Calculated properties

Compound	Case	Functional	Result
[SiO(C<sub>6</sub>H<sub>4</sub>O<sub>2</sub>)(OH)<sub>2</sub>]2- (solvent: water)	tetrahedral, singlet, ligand bound by 1 phenolic O; ligand, in any protonation state: catecholate	ωB97M-V/SMD//B3LYP-D4 with no outer waters	Wiberg bond order from Si to the ligand's phenolic O 0.60; silicon–oxo Wiberg bond order (WBO) 1.10; lowest Si–OH Wiberg bond index 0.66; greatest Wiberg bond index from Si to a hydroxido ligand 0.72
[SiO<sub>2</sub>(C<sub>6</sub>H<sub>5</sub>O)(OH)]2- (solvent: water)	tetrahedral, singlet, ligand bound by 1 phenolic O; ligand, in any protonation state: phenolate	ωB97M-V/SMD//B3LYP-D4 with no outer waters	Wiberg bond order from Si to the ligand's phenolic O 0.53; min. WBI(Si=O) 1.01; highest Wiberg bond index between silicon and an oxo oxygen 1.02; Wiberg bond index (WBI) between Si and the hydroxo ligand 0.60